DFT results

Formula	Symmetry	Functional	Elastic constant C<sub>33</sub> [GPa]	Elastic constant C<sub>44</sub> [GPa]	Elastic constant C<sub>66</sub> [GPa]
KAl3(SO4)2(OH)6	R-3m	LAK	80.5	49.0	73.0